Computed values

chalcopyrite silver aluminium sulfide
functional: Boltzmann equation in r²SCAN
share of the lattice thermal conductivity that is tunnelling between modes at 300 K by the Boltzmann equation in r2SCAN: 14.65 %
ratio of the lattice thermal conductivity in r2SCAN at 300 K in the best direction to that in the worst: 1.13
lattice thermal conductivity in r2SCAN at 300 K in the worst direction: 1.07 W/(m K)
mean width of the phonons, as a share of their frequency, in r2SCAN at 300 K: 4.2 %
mean lattice thermal conductivity at 300 K by the Boltzmann equation in r2SCAN: 1.17 W/(m K)

AsCa2I (R-3m, No. 166)
functional: Boltzmann equation in r²SCAN+rVV10
share of the lattice thermal conductivity that is tunnelling between modes at 300 K by the Boltzmann equation in r2SCAN: 2.92 %
ratio of the best direction's lattice thermal conductivity to the worst's at 300 K by the Boltzmann equation in r2SCAN: 1.79
lattice thermal conductivity in its worst direction at 300 K by the Boltzmann equation in r2SCAN: 1.60 W/(m K)
mean width of the phonons, as a share of their frequency, at 300 K by the Boltzmann equation in r2SCAN: 1.99 %
mean lattice thermal conductivity in r2SCAN with dispersion forces at 300 K: 2.45 W/(m K)

CdGa4Sb4S (R3m)
functional: Boltzmann equation in r²SCAN+rVV10
share of the lattice thermal conductivity that is tunnelling between modes at 300 K by the Boltzmann equation in r2SCAN: 0.67 %
ratio of the best direction's lattice thermal conductivity to the worst's at 300 K by the Boltzmann equation in r2SCAN: 1.51
lattice thermal conductivity in its worst direction at 300 K by the Boltzmann equation in r2SCAN: 9.49 W/(m K)
mean width of the phonons, as a share of their frequency, at 300 K by the Boltzmann equation in r2SCAN: 0.80 %
mean lattice thermal conductivity in r2SCAN with dispersion forces at 300 K: 12.7 W/(m K)

As3Be2Ge2P (C2, No. 5)
functional: Boltzmann equation in r²SCAN
share of the lattice thermal conductivity that is tunnelling between modes at 300 K by the Boltzmann equation in r2SCAN: 0.00 %
ratio of the best direction's lattice thermal conductivity to the worst's at 300 K by the Boltzmann equation in r2SCAN: 1.04
lattice thermal conductivity in its worst direction at 300 K by the Boltzmann equation in r2SCAN: 40.35 W/(m K)
mean width of the phonons, as a share of their frequency, at 300 K by the Boltzmann equation in r2SCAN: 0.30 %
mean lattice thermal conductivity in r2SCAN at 300 K: 41.3 W/(m K)

Li2SrSiO4 (I-42m)
functional: Boltzmann equation in r²SCAN
share of the lattice thermal conductivity that is tunnelling between modes at 300 K by the Boltzmann equation in r2SCAN: 5.19 %
ratio of the best direction's lattice thermal conductivity to the worst's at 300 K by the Boltzmann equation in r2SCAN: 1.29
lattice thermal conductivity in r2SCAN at 300 K in the worst direction: 4.35 W/(m K)
mean width of the phonons, as a share of their frequency, at 300 K by the Boltzmann equation in r2SCAN: 2.31 %
mean lattice thermal conductivity at 300 K by the Boltzmann equation in r2SCAN: 5.19 W/(m K)

Ca2GeO4 (Pnma)
functional: Boltzmann equation in r²SCAN+rVV10
share of the lattice thermal conductivity that is tunnelling between modes at 300 K by the Boltzmann equation in r2SCAN: 4.94 %
ratio of the best direction's lattice thermal conductivity to the worst's at 300 K by the Boltzmann equation in r2SCAN: 1.57
lattice thermal conductivity in its worst direction at 300 K by the Boltzmann equation in r2SCAN: 5.57 W/(m K)
mean width of the phonons, as a share of their frequency, at 300 K by the Boltzmann equation in r2SCAN: 1.48 %
mean lattice thermal conductivity in r2SCAN with dispersion forces at 300 K: 7.7 W/(m K)
experiment: Ca2GeO4 (cunyite, Pnma): thermal conductivity 0.03 W/(cm K) (298 K, Cr4+-doped laser crystal)

Bi2OS2 (C2/m, No. 12)
functional: Boltzmann equation in r²SCAN+rVV10
share of the lattice thermal conductivity that is tunnelling between modes at 300 K by the Boltzmann equation in r2SCAN: 8.00 %
ratio of the best direction's lattice thermal conductivity to the worst's at 300 K by the Boltzmann equation in r2SCAN: 4.50
lattice thermal conductivity in its worst direction at 300 K by the Boltzmann equation in r2SCAN: 1.01 W/(m K)
mean width of the phonons, as a share of their frequency, at 300 K by the Boltzmann equation in r2SCAN: 3.90 %
mean lattice thermal conductivity at 300 K by the Boltzmann equation in r2SCAN: 2.34 W/(m K)

La2N2S (C2/c)
functional: Boltzmann equation in r²SCAN
share of the lattice thermal conductivity that is tunnelling between modes at 300 K by the Boltzmann equation in r2SCAN: 4.91 %
ratio of the lattice thermal conductivity in r2SCAN at 300 K in the best direction to that in the worst: 1.29
lattice thermal conductivity in r2SCAN at 300 K in the worst direction: 2.99 W/(m K)
mean width of the phonons, as a share of their frequency, in r2SCAN at 300 K: 2.3 %
mean lattice thermal conductivity at 300 K by the Boltzmann equation in r2SCAN: 3.42 W/(m K)

CuGaHg2Se4 (I-42m, No. 121)
functional: Boltzmann equation in r²SCAN+rVV10
share of the lattice thermal conductivity that is tunnelling between modes at 300 K by the Boltzmann equation in r2SCAN: 12.00 %
mean width of the phonons, as a share of their frequency, at 300 K by the Boltzmann equation in r2SCAN: 5.20 %

LaO4Y (Cm, No. 8)
functional: Boltzmann equation in r²SCAN
share of the lattice thermal conductivity that is tunnelling between modes at 300 K by the Boltzmann equation in r2SCAN: 2.13 %
ratio of the best direction's lattice thermal conductivity to the worst's at 300 K by the Boltzmann equation in r2SCAN: 1.36
lattice thermal conductivity in r2SCAN at 300 K in the worst direction: 6.90 W/(m K)
mean width of the phonons, as a share of their frequency, at 300 K by the Boltzmann equation in r2SCAN: 1.91 %
mean lattice thermal conductivity at 300 K by the Boltzmann equation in r2SCAN: 8.47 W/(m K)

NS3Sc3 (Pnma, No. 62)
functional: Boltzmann equation in r²SCAN
share of the lattice thermal conductivity that is tunnelling between modes at 300 K by the Boltzmann equation in r2SCAN: 10.96 %
ratio of the best direction's lattice thermal conductivity to the worst's at 300 K by the Boltzmann equation in r2SCAN: 2.82
lattice thermal conductivity in its worst direction at 300 K by the Boltzmann equation in r2SCAN: 2.10 W/(m K)
mean width of the phonons, as a share of their frequency, at 300 K by the Boltzmann equation in r2SCAN: 1.91 %
mean lattice thermal conductivity in r2SCAN at 300 K: 3.42 W/(m K)

Be2GeSiAs4 (I-4)
functional: Boltzmann equation in r²SCAN
share of the lattice thermal conductivity that is tunnelling between modes at 300 K by the Boltzmann equation in r2SCAN: 0.08 %
ratio of the best direction's lattice thermal conductivity to the worst's at 300 K by the Boltzmann equation in r2SCAN: 1.05
lattice thermal conductivity in its worst direction at 300 K by the Boltzmann equation in r2SCAN: 56.20 W/(m K)
mean width of the phonons, as a share of their frequency, at 300 K by the Boltzmann equation in r2SCAN: 0.27 %
mean lattice thermal conductivity in r2SCAN at 300 K: 58.2 W/(m K)

PSc2Tl (R-3m, No. 166)
functional: Boltzmann equation in r²SCAN
share of the lattice thermal conductivity that is tunnelling between modes at 300 K by the Boltzmann equation in r2SCAN: 1.73 %
mean width of the phonons, as a share of their frequency, at 300 K by the Boltzmann equation in r2SCAN: 2.10 %

RuSn (P213)
functional: Boltzmann equation in r²SCAN
share of the lattice thermal conductivity that is tunnelling between modes at 300 K by the Boltzmann equation in r2SCAN: 2.58 %
ratio of the best direction's lattice thermal conductivity to the worst's at 300 K by the Boltzmann equation in r2SCAN: 1.00
lattice thermal conductivity in its worst direction at 300 K by the Boltzmann equation in r2SCAN: 5.02 W/(m K)
mean width of the phonons, as a share of their frequency, at 300 K by the Boltzmann equation in r2SCAN: 1.00 %
mean lattice thermal conductivity in r2SCAN at 300 K: 5.02 W/(m K)

CaAl12O19 (calcium hexaaluminate) (P63mc, No. 186)
functional: Boltzmann equation in r²SCAN
share of the lattice thermal conductivity that is tunnelling between modes at 300 K by the Boltzmann equation in r2SCAN: 38.44 %
mean width of the phonons, as a share of their frequency, at 300 K by the Boltzmann equation in r2SCAN: 2.77 %

ZnAlPS (R3m)
functional: Boltzmann equation in r²SCAN
share of the lattice thermal conductivity that is tunnelling between modes at 300 K by the Boltzmann equation in r2SCAN: 0.48 %
ratio of the best direction's lattice thermal conductivity to the worst's at 300 K by the Boltzmann equation in r2SCAN: 1.16
lattice thermal conductivity in its worst direction at 300 K by the Boltzmann equation in r2SCAN: 19.49 W/(m K)
mean width of the phonons, as a share of their frequency, at 300 K by the Boltzmann equation in r2SCAN: 0.85 %
mean lattice thermal conductivity in r2SCAN at 300 K: 21.6 W/(m K)